DFT results

compound; symmetry; theory; volume [Å³/atom]
Ta5Ge; P-3c1; r2SCAN; 17.4
LiFe3Co3AsP3; P-6m2; r2SCAN; 12.0
LuAl3O6; P2_1/c; r2SCAN; 9.5
Y2Mn3P4; P2_1/m; r2SCAN+rVV10; 20.2